First-principles data

CsDyMgSe3 in Cmcm was studied in r2SCAN+rVV10, where its ρ_calc equals 5.00 g cm⁻³ and its energy above the convex hull of competing phases equals 13 meV atom⁻¹.
Hf4InS8 in R3m was studied in DFT-r2SCAN, where its ρ_calc equals 5.11 g cm⁻³, its energy above the convex hull of competing phases equals 26 meV atom⁻¹, its cohesive energy equals 5.60 eV per atom and its density of states at the Fermi level equals 0.33 per eV per atom.